First-principles data

- amorphous SiO₂ surface bearing 4.1 OH per square nanometre, etch step (*O)3SiF + HF(g) + NH3(g) → (*O)2SiF2 + *OH + NH3(g) (HF breaking the Si-O back bond, with NH3 as the proton's relay), at a site where one Si atom starts bonded to F at 1.59, O at 1.60, O at 1.63, O at 1.63 Å, 1.45 nm² cell: ωB97M-V//r²SCAN+rVV10 with a CCSD(T) cluster correction (remark: not checked against measurements; a better way to the gas may need less; one patch of a glass that a learned potential made; one site of one small amorphous model; the reference surface relaxed to a lower form; the surface is metastable, as it has a lower form) E_des(product) 0.68 eV
- Si(100) 2×1 with both atoms of every dimer bearing one F, etch step (*Si)SiF3 + Cl(g) → *Si• + SiClF3(g) (Cl• breaking the last Si-Si back bond; once the site has reacted with 2 F2), 1.18 nm² cell: RPBE//r²SCAN+rVV10 (remark: not checked against measurements; its electronic state is in doubt) E_des(product) -0.28 eV
- β-Si3N4(0001) with 6.0 NH2 and 6.0 NH per nm², reaction Si-N-H* + Ti(NMe2)4 → Si-N-Ti(NMe2)3* + HNMe2 (next cycle's ligand exchange; following N-H* + SiCl4 → N-SiCl3* + HCl and then N-SiCl3* + NH3 → N-SiCl2(NH2)* + HCl and then N-SiCl2(NH2)* + NH3 → N-SiCl(NH2)2* + HCl and then N-SiCl(NH2)2* + NH3 → N-Si(NH2)3* + HCl; the grafted Si is bonded to one NH of the surface), 1.50 nm² cell: rev-vdW-DF2//r²SCAN+rVV10 (remark: not checked against measurements; includes a rearrangement after desorption) ΔE_des (gaseous product) -0.19 eV